Calculated properties

Within r2SCAN on HSE06 geometries, Mg on B's site next to interstitial H in BN [F-43m] (charge +1, spin 1/2, about Cs symmetry, nucleus: N with 4 B at 1.55 to 1.57 Å, 2.36 Å from the atom with the most spin) (remark: probably depends on the cell's size) is found to have a ¹⁴N nuclear quadrupole coupling constant of 0.39 MHz and a Voronoi spin population of the atom of 0.047 electrons. Within r2SCAN on HSE06 geometries, Sc on Al's site next to a vacancy of N in wurtzite AlN [P63mc] (charge 0, spin 1/2, about Cs symmetry, nucleus: N with 4 Al at 1.87 to 1.89 Å, 3.62 Å from the atom with the most spin, mean of 2 alike) is found to have a ¹⁴N nuclear quadrupole coupling constant of -0.14 MHz and a Voronoi spin population of the atom of 0.055 electrons.